Simulation summary

Calculations on SiClCH₃ dissociation into CH₃ and SiCl on the Si-terminated (011) surface of MnP-type RhSi (lattice axes b < a < c) with r2SCAN+rVV10//rev-vdW-DF2 (remark: not checked against measurements) yield a ΔEr (each adsorbed species calculated separately) of 0.14 eV.
With r2SCAN on r2SCAN+rVV10 geometries, we obtain for the reaction Si-O + HF → Si-F + H-O of one molecule with one Si-O bond in glassy SiO_x at x = 1.75 (Si₄₀O₇₀ structural model) (for cleavage of one 1.63 Å bond selected for a low transition-state energy, where the attacked Si has 4 O neighbors and the departing O has 2 Si neighbors, with an Si–O–Si angle of 119°) (remark: the same calculation in r2SCAN+rVV10 missed its lab check on reaction energies; the glass is a bond-switching model; the attacked bond doesn't fully break) a product-state energy with the free molecule plus empty glass as the zero of energy (negative = more stable) of 0.05 eV.
With r2SCAN+rVV10//rev-vdW-DF2, we obtain for the reaction Co(acac)* + H* → Co* + Hacac* on Al/Co-terminated CoAl(110) (Hacac: acetylacetone (enol), acac: acetylacetonate) (remark: this method puts whole depositions too far uphill; the energy of spin polarization is rev-vdW-DF2's; the program warned about an electronic state; the slab's lower magnetic state isn't used) a ΔEr (each adsorbed species calculated separately) of 1.23 eV.
With r2SCAN+rVV10//rev-vdW-DF2, we obtain for the fragmentation of adsorbed Al(N(CH₃)₂)3 into surface-bound Al(N(CH₃)₂)2 and N(CH₃)₂ species on the (110) face of RhAl terminated by aluminum and rhodium (remark: this method puts whole depositions too far uphill) a ΔEr (each adsorbed species calculated separately) of -0.08 eV.
Calculations on the reaction CH3CH2CH2CH3* → CH3CH2CH2CH2* + H* on Si-terminated Mo3Si(110) with optB88-vdW//rev-vdW-DF2 (remark: not checked against measurements) yield a ΔEr (each adsorbed species calculated separately) of 0.22 eV.
Calculations on the reaction TiCpCl3* → TiCpCl2* + Cl* on Al-terminated Al3Ti(110) with r2SCAN+rVV10//rev-vdW-DF2 (remark: this method puts whole depositions too far uphill; may include the slab's own magnetism) yield a ΔEr (each adsorbed species calculated separately) of -0.87 eV.
With r2SCAN+rVV10, we obtain for the reaction O-H* + Hf(MeCp)2Me2 → O-Hf(MeCp)Me2* + MeCpH (Hf(MeCp)2Me2 = dimethylbis(methylcyclopentadienyl)hafnium) on a-Ta₂O₅ with an OH site density of 4.7 sites/nm² (slab cell with a surface area of 1.27 nm²) (remark: not checked against measurements; one patch of a glass that a learned potential made; the slab has a lower form) a reaction energy with the products still adsorbed, referenced to the separated reactants of -1.43 eV, a reaction energy from the separated reactants to the separated products of -0.73 eV and an energy of desorption of the volatile product of 0.70 eV.
Calculations on the reaction Ta(CH3O)2(NH3)* → Ta(CH3OH)(CH3O)(NH2)* on N-terminated ε-TaN(10-11) with rev-vdW-DF2 (remark: this method puts whole depositions too far uphill) yield a ΔEr (each adsorbed species calculated separately) of 0.41 eV.